Calculated properties

Compound	Space group	Theory	Atomic volume [Å3/atom]
Y2V4Zn3N3	C2/c	r²SCAN	13.5
Mg1 P2 Pd5 Y1	P4/mmm	r²SCAN	15.8
As2 Co1 Sc3	Pnma	r²SCAN	18.1
Al2 Sr3	Cmmm	r²SCAN	38.4
Cl8 Rb2 V3	C2/m	r2SCAN+U+rVV10	27.2
C9H13N5O5	P21	r2SCAN+rVV10	8.7
Ba1 In1 Pd1	P2_13	r²SCAN	31.4
B2 Pd1 Rh3	C2/m	r²SCAN	12.2
Ir1 Ni1 O6 Yb2	C2/m	r2SCAN+U	11.4
Ba2AgGa	P21/m	r²SCAN	35.6
cubic rubidium borohydride	F-43m	r²SCAN	13.9
K4NpPu3O12	C2/m	r2SCAN+U	15.6
Fe2CoNi8	C2/m	r²SCAN	10.8
In2 Ir1 Pd1 Sr1	P4/nmm	r²SCAN	22.9
Co1 Sn2 Y3	Pnma	r²SCAN	25.5
Pd4 Si4 Sr1	I4/m	r²SCAN	17.8